First-principles data

compound & space group & case & functional & zero-phonon transition energy for hole capture by the q = -2 defect [eV] & Franck-Condon shift d$_{FC}$ for capture of a hole by a center of charge -2 [eV] & average phonon energy for hole capture in charge state -2 [meV] & Huang–Rhys factor (lower bound) for hole capture in the -2 charge state & classical barrier ΔE$_{b}$ for non-radiative hole capture in the -2 charge state [eV] & peak emission energy E$_{em}$ for hole capture at charge -2 (if radiative) [eV] \\
\hline
Ga2GeTe & I-42d & Ni on Ga's site & r2SCAN+rVV10 with HSE06 band edges & 0.80 & 0.12 & 18 & 6.7 & 0.97 & 0.68 \\